Simulation summary

Within DFT-HSE06, Sm3TbO6 (space group R-3) (remark: 4f levels left out) is found to have a theoretical Eg of 5.4 eV.